Calculated properties

crystal, case, functional, remark, result
one O2 molecule on free-standing monolayer 1H-MoS2 with a vacancy of one Mo and three of its S neighbours (cut from the upper face), dissociated and chemisorbed, HSE06-D3(BJ) on r2SCAN+rVV10 geometries, "the defect has reconstructed, with an atom moved to another site; one such state, which may not be the lowest", "m_opp,max within the PAW sphere 0.60 μB; largest per-atom magnetic moment, absolute size within its PAW sphere 0.68 μB; calculated E_g at Γ (77-atom periodic sheet) 0.99 eV"
"one Xe atom on freestanding graphene perforated by a six-carbon, single-hexagon pore", saddle-point configuration for penetration, HSE06-D3(BJ) on r2SCAN+rVV10 geometries, -, "m_opp,max within the PAW sphere 0.57 μB; largest per-atom magnetic moment, absolute size within its PAW sphere 0.57 μB"